DFT results

Sn7Si9 in R3m by r2SCAN (remark: doubtful; metallic, and in good metals electrons carry most of the heat; the lattice part leaves out scattering by electrons, so may be too high) => direction-averaged lattice contribution to the thermal conductivity at 300 K 9.854 W m⁻¹ K⁻¹, phonon thermal conductivity perpendicular to the c-axis at 300 K 12.73 W m⁻¹ K⁻¹, average lattice thermal conductivity of the isotopically pure crystal at 300 K 10.46 W m⁻¹ K⁻¹
BeHgZn2S4 in R3m by r²SCAN-L => theoretical smallest valence-to-conduction band gap at the same k-point 1.144 eV